We ran r2SCAN+rVV10 on a vacancy of B beside an adatom of H in free-standing monolayer h-BN (remark: an unsure charge correction; such values missed their lab check) and found that its double acceptor level (-1/-2) above Ev is 5.24 eV and its charge-state transition energy E(-1/-2) on the absolute vacuum scale is -0.80 eV.